DFT results

With r²SCAN, we obtain for MnP-type nickel monosilicide (space group Pnma, No. 62) (+1.5% axial strain in the [010] direction) a first-shell Ni bond distance (max.) of 2.698 angstrom and a ⟨ε_⊥⟩ of -0.613 %. Calculations on Rb2HOCl (space group P2_1/m, No. 11) with MACE-MPA-0 (machine-learned potential) yield a polycrystalline shear modulus in the Voigt-Reuss-Hill approximation of 7.75 GPa, a Hill-averaged Young's modulus of 19.77 GPa, a Voigt-Reuss-Hill Poisson ratio ν_VRH of 0.276, an aggregate compressional wave velocity V_P of 2.935 km s⁻¹, a shear sound speed (polycrystalline) of 1.633 km s⁻¹ and an elastic Debye temperature θ_D of 183.9 K.